Calculated properties

| Crystal | Case | Method | Remark | Core-level In 3d binding-energy shift (relative to its element's mean in the defect-free film) [eV] |
|---|---|---|---|---|
| a-InGaZnO4 model prepared by cooling at 270 K/ps | In atom (with a share of the trapped electrons; neighbours O at 2.08, 2.13 and 2.29 Å; nearest metal In at 3.08 Å; 1.74 Å from the defect) at an O vacancy (charge 0; the missing O was bonded to 2 In and 1 Ga; nearest metals In at 1.7 Å, In at 2.1 Å, Ga at 2.4 Å, Ga at 3.1 Å and Ga at 3.4 Å) | r²SCAN ΔSCF | not checked against measurements; a learned potential made the glass; the structure isn't a minimum in HSE06 | -0.65 |